- HoRhSi in #62: r²SCAN interband contribution to ε2 at 0.5 eV 35, interband contribution to ε2 at 0.75 eV 33, interband contribution to ε2 at 1 eV 32, interband contribution to ε2 at 1.25 eV 23, interband contribution to ε2 at 1.5 eV 18, interband contribution to ε2 at 2 eV 13
- Hf4Ni15Sn in P4/mmm: r²SCAN interband contribution to ε2 at 3 eV 21, interband contribution to ε2 at 5 eV 8.5
- Mg2Pd5Zn in #55: r²SCAN interband contribution to ε2 at 0.5 eV 81, interband contribution to ε2 at 0.75 eV 41, interband contribution to ε2 at 1 eV 33, interband contribution to ε2 at 1.25 eV 28, interband contribution to ε2 at 1.5 eV 32, interband contribution to ε2 at 2 eV 17
- Sc2InAl5 in #38: r²SCAN interband contribution to ε2 at 3 eV 20, interband contribution to ε2 at 5 eV 9.4
- Ca6Pt2Au in #71: r²SCAN interband contribution to ε2 at 0.5 eV 14, interband contribution to ε2 at 0.75 eV 19, interband contribution to ε2 at 1 eV 26, interband contribution to ε2 at 1.25 eV 29, interband contribution to ε2 at 1.5 eV 28, interband contribution to ε2 at 2 eV 16
- Y2NiRu in #225: r²SCAN interband contribution to ε2 at 3 eV 13, interband contribution to ε2 at 5 eV 8.9
- BaCaGa2 in #62: r²SCAN interband contribution to ε2 at 0.5 eV 32, interband contribution to ε2 at 0.75 eV 22, interband contribution to ε2 at 1 eV 16, interband contribution to ε2 at 1.25 eV 17, interband contribution to ε2 at 1.5 eV 19, interband contribution to ε2 at 2 eV 20
- CaTiIr2Ga in #119: r²SCAN interband contribution to ε2 at 3 eV 13, interband contribution to ε2 at 5 eV 8.4
- Tl5Mg3Br12 in #189: r2SCAN+rVV10 interband contribution to ε2 at 0.5 eV 5.5, interband contribution to ε2 at 0.75 eV 1.4, interband contribution to ε2 at 1 eV 1.3, interband contribution to ε2 at 1.25 eV 1.3, interband contribution to ε2 at 1.5 eV 1.5, interband contribution to ε2 at 2 eV 0.16
- Pt2CuAg in #160: r²SCAN interband contribution to ε2 at 0.5 eV 40, interband contribution to ε2 at 0.75 eV 41, interband contribution to ε2 at 1 eV 33, interband contribution to ε2 at 1.25 eV 25, interband contribution to ε2 at 1.5 eV 20, interband contribution to ε2 at 2 eV 16
- NbPt2Cu in #123: r²SCAN interband contribution to ε2 at 0.5 eV 57, interband contribution to ε2 at 0.75 eV 34, interband contribution to ε2 at 1 eV 33, interband contribution to ε2 at 1.25 eV 36, interband contribution to ε2 at 1.5 eV 34, interband contribution to ε2 at 2 eV 24
- MnPdAuAl in #216: r²SCAN interband contribution to ε2 at 3 eV 7.6, interband contribution to ε2 at 5 eV 7.9
- Sr2In3Ge2 in #12: r²SCAN interband contribution to ε2 at 3 eV 10, interband contribution to ε2 at 5 eV 4.3
- Na3Tl5 in I4/mmm: r²SCAN interband contribution to ε2 at 0.5 eV 99, interband contribution to ε2 at 0.75 eV 57, interband contribution to ε2 at 1 eV 34, interband contribution to ε2 at 1.25 eV 23, interband contribution to ε2 at 1.5 eV 13, interband contribution to ε2 at 2 eV 5.7
- Ag8In4Ga in #25: r²SCAN interband contribution to ε2 at 3 eV 6.3, interband contribution to ε2 at 5 eV 2.9
- MgNiPdIn in F-43m: r²SCAN interband contribution to ε2 at 0.5 eV 11, interband contribution to ε2 at 0.75 eV 4.1, interband contribution to ε2 at 1 eV 5.2, interband contribution to ε2 at 1.25 eV 7.7, interband contribution to ε2 at 1.5 eV 8.9, interband contribution to ε2 at 2 eV 12
- Ca2PdPt4Sb3 in #115: r²SCAN interband contribution to ε2 at 0.5 eV 53, interband contribution to ε2 at 0.75 eV 30, interband contribution to ε2 at 1 eV 20, interband contribution to ε2 at 1.25 eV 16, interband contribution to ε2 at 1.5 eV 17, interband contribution to ε2 at 2 eV 13
- BaMgZn2Ga in Imm2: r²SCAN interband contribution to ε2 at 0.5 eV 46, interband contribution to ε2 at 0.75 eV 35, interband contribution to ε2 at 1 eV 32, interband contribution to ε2 at 1.25 eV 26, interband contribution to ε2 at 1.5 eV 17, interband contribution to ε2 at 2 eV 17
- EuNi4B in #191: r²SCAN interband contribution to ε2 at 3 eV 12, interband contribution to ε2 at 5 eV 6.6
- Mg3Rh2Si in #227: r²SCAN interband contribution to ε2 at 3 eV 16, interband contribution to ε2 at 5 eV 5.8
- PdInSn2 in P21/m: r²SCAN interband contribution to ε2 at 0.5 eV 103, interband contribution to ε2 at 0.75 eV 72, interband contribution to ε2 at 1 eV 55, interband contribution to ε2 at 1.25 eV 45, interband contribution to ε2 at 1.5 eV 37, interband contribution to ε2 at 2 eV 26
- Ni4RhPt in #123: r²SCAN interband contribution to ε2 at 0.5 eV 74, interband contribution to ε2 at 0.75 eV 46, interband contribution to ε2 at 1 eV 44, interband contribution to ε2 at 1.25 eV 42, interband contribution to ε2 at 1.5 eV 35, interband contribution to ε2 at 2 eV 21
- TiAl28 in #217: r²SCAN interband contribution to ε2 at 3 eV 9.5, interband contribution to ε2 at 5 eV 2.0
- Ti2VAg in #123: r²SCAN interband contribution to ε2 at 3 eV 18, interband contribution to ε2 at 5 eV 5.3